Computed values

According to DFT (PBE), AgCuBr₂ (R3m) has a direction-averaged hole mass m_h (harmonic mean) of 0.517 mₑ. At the PBE+D3(BJ) level, Ga5Al3Se6S2 (P3m1) (+2% biaxial strain in the (0001) plane, other dimensions held) shows a direction-averaged hole mass m_h (harmonic mean) of 0.326 mₑ, an energy difference ΔE with respect to the unstrained lattice of 6.360 meV/atom and a mean biaxial stress (tension positive) of 2.262 GPa. According to DFT (PBEsol), Zn₂HfSnO₆ (R3) (at 8 GPa) (remark: doubtful) has a direction-averaged hole mass m_h (harmonic mean) of 2.990 mₑ. At the DFT (PBE) level, a two-dimensional crystal of indium monoselenide (+4% uniaxial strain along a shortest lattice vector, other dimensions held) shows a direction-averaged hole mass m_h (harmonic mean) of 0.716 mₑ, an energy difference ΔE with respect to the unstrained lattice of 7.447 meV/atom and an in-plane uniaxial stress (+ tensile, − compressive) of 0.977 N/m. At the r²SCAN+rVV10 level, β-bismuth monoiodide (+4.5% biaxial strain in the (001) plane) shows a direction-averaged hole mass m_h (harmonic mean) of 0.504 mₑ. At the r2SCAN meta-GGA level, ZrGeSiO₆ (P2) (on the lattice of TiGeSiO6) (remark: doubtful) shows a direction-averaged hole mass m_h (harmonic mean) of 2.502 mₑ. At the LAK level, a two-dimensional crystal of lead selenide (-1% biaxial strain in its plane) shows a direction-averaged hole mass m_h (harmonic mean) of 0.134 mₑ. At the DFT (PBE) level, rhodochrosite (MnCO3) (R-3c) (-1% biaxial strain in the (10-10) plane) (remark: doubtful) shows a direction-averaged hole mass m_h (harmonic mean) of 3.446 mₑ.